Calculated properties

transition-state theory on r2SCAN+rVV10 gives the reaction Mo(C6H6)2 → C12H11Mo* + H* (by C-H scission) on bare Ru(0001) surface (1.01 nm² supercell, gas pressure 10 Pa) (remark: this method missed its lab check on sticking probabilities; a structure isn't fully relaxed; crowded by its periodic images) a log10 of the fraction of impinging molecules that react at 250 °C of 0.0.
r2SCAN on r2SCAN+rVV10 geometries gives reacted trisilylamine (split into H7NSi3 (on Co and Si), H (on Co) and H (on Co and Si)) on clean Si-Co-Si trilayer-terminated CoSi<sub>2</sub>(111) (coverage = 0.91/nm2) (remark: other products may be lower) a work function of the adsorbate-covered surface of 4.57 eV.
PBEsol ΔSCF on r2SCAN+rVV10 geometries predicts that an N atom (bonded to N and C, and to Al of the surface) of intact adsorbed benzotriazole on a-Al<sub>2</sub>O<sub>3</sub> (7.2 OH/nm²) (coverage = 0.90/nm2) (remark: not checked against measurements; one small patch, and a learned potential made the glass; the surface is metastable, as it has a lower form) has a core-level N 1s binding-energy shift (relative to N bonded to N and C in gaseous benzotriazole) of 0.23 eV.
B3LYP-D4/C-PCM predicts that the second intermediate in the aqueous cleavage of the Ge-O bond of GeF3-OSiH3 (a cluster model of SiGe's oxide) by OH⁻ (3 further explicit waters, etchant at 1 mol/L, associative path; at this point: adduct) has a Ge–O distance to the leaving group of 1.838 angstrom.
r²SCAN predicts that an O atom (bonded to 3 Ga; 2.91 Å from the defect) at an O vacancy (charge 0; the missing O was bonded to 2 Ga and 1 Zn; nearest metals Ga at 1.6 Å, Ga at 1.8 Å, Zn at 2.5 Å, Ga at 3.0 Å and Ga at 3.3 Å) in amorphous Ga-Zn-O with Ga:Zn = 5:1 (remark: not checked against measurements; a learned potential made the glass; with the core hole its sign may differ) has an initial-state ΔBE(O 1s) vs. the O mean in the defect-free film of 0.19 eV and a ΔE<sub>B</sub>(O 1s, initial state) with respect to the same site in the defect-free cell of -0.22 eV.
DD-RSH-CAM predicts that a substitutional Bi impurity at the Ti site in rutile titanium(IV) oxide (P4<sub>2</sub>/mnm) (remark: this method missed its lab check) has a maximum stable charge state of 1 e and a lowest stable defect charge state of -1 e.
r2SCAN-D4//ωB97X-D3(BJ) gives the CrOCl<sub>2</sub>⁻ + Cl dissociation channel of electron attachment to an isolated CrOCl<sub>3</sub> molecule (remark: not checked against measurements) a thermochemical threshold at 0 K of 0.14 eV.
RPBE//rev-vdW-DF2 gives ruthenium monocarbide (P-6m2) (remark: not checked against measurements; has imaginary modes) a Δ<sub>f</sub>H at T = 298 K within the harmonic approximation of 0.604 eV per atom.
r²SCAN predicts that an interstitial H2O (molecular or as 2 OH) in a-In-Ga-Zn-O with In:Ga:Zn = 2:1:2 (at a site beside a void where it rests at charge 0 as a whole molecule, with O bonded to Zn at 2.07 Å) (remark: a learned potential made the glass; not checked against measurements, and a related check on crystals missed; one site in one model) has an energy of two hydroxyls relative to the intact molecule of 0.03 eV.
r2SCAN+rVV10 gives ZrO<sub>2</sub>:Ce (Pca2₁, Ce on 6.25% of cation sites) (all stresses relaxed to zero, one SQS model Zr<sub>30</sub>Ce<sub>2</sub>O<sub>64</sub>, homogeneous (not domain-wall) switching with polar and spacer layers swapped) a mean anion–cation relative displacement of 0.557 angstrom and an average effective charge carried by an anion during switching of -1.96 e.
transition-state theory on optB88-vdW//r2SCAN+rVV10 gives the reaction Hf(OtBu)4 → Hf(OtBu)3* + OtBu* (Hf(OtBu)4 = tetrakis(tert-butoxo)hafnium) on a-Ta<sub>2</sub>O<sub>5</sub> (4.7 OH/nm²) (1.27 nm² supercell, gas pressure 10 Pa) (remark: r2SCAN+rVV10 missed its lab check on sticking probabilities; crowded by its periodic images; one patch of a glass that a learned potential made; the product can fall back, so it assumes a further step that takes 1 s; the slab has a lower form; with estimated vibrations) a log10 of the site-normalized net reaction rate in s⁻¹ at 150 °C, with competing channels neglected of -4.9, a log10 of the site-normalized net reaction rate in s⁻¹ at 250 °C, with competing channels neglected of -4.5, a log10 of the site-normalized net reaction rate in s⁻¹ at 350 °C, with competing channels neglected of -4.2 and a log10 of the site-normalized net reaction rate in s⁻¹ at 450 °C, with competing channels neglected of -4.3.
ωB97M-V/SMD//B3LYP-D4 gives the aqueous cleavage of the Si-N bond of SiH3-NHSiH3 (a cluster model of hydrogen-rich nitride or polysilazane) by HF2⁻ (3 further explicit waters, etchant at 1 mol/L, an alternative to the lowest path found, associative path) (remark: this method missed its lab check; rough, as a constrained structure stands in for a saddle; ωB97M-V's Si-N barriers are far below those from measured etch rates) a ΔG‡ at 25 °C (maximum rise in G from the reactants or any prior minimum) of 52.7 kJ/mol.
HSE06 (partly with r2SCAN force constants) + T-matrix and Boltzmann transport gives a substitutional P impurity at the In site in indium mononitride (charge state +2, free-carrier scattering neglected, defect concentration 1 × 10²⁰ cm⁻³, directionally averaged) (remark: the same calculation in r2SCAN missed its lab check on dopants that give free carriers) a lattice thermal conductivity κ<sub>L</sub> at 300 K in the mass-only approximation for defect scattering of 79.5 W m⁻¹ K⁻¹.
r2SCAN+rVV10 gives SiMe2Cl2 adsorbed on bare Cu(111) (molecular adsorbate, areal density 1.14 nm⁻²) (remark: at best metastable, as a reacted form is lower in r2SCAN+rVV10) a total Bader charge summed over the adsorbate atoms, net of nuclear charge of -0.02 e and a Δφ upon adsorption of -1.28 eV.
PBE0-D3(BJ)//ωB97X-D3(BJ) gives dissociative electron attachment to gas-phase V(SH)<sub>2</sub> forming SH⁻ and V(SH) (remark: not checked against measurements) a thermochemical threshold at 0 K of 1.12 eV.
LAK on r2SCAN geometries gives a Zn atom (bonded to 4 O; 2.69 Å from the defect) at interstitial H (charge -1; as a hydroxyl; nearest metals Zn at 2.2 Å, In at 2.5 Å, In at 2.6 Å, Ga at 2.7 Å and Zn at 2.7 Å) in a-In–Ga–Zn–O with cation ratio In:Ga:Zn = 2:2:1 (remark: such values missed their lab check; a learned potential made the glass; metals trap two of the electrons, and in HSE06 such forms are almost never as stable as charge +1; includes a lasting rearrangement of the glass) a ⁶⁷Zn quadrupole coupling constant (C_Q) of 17.4 MHz.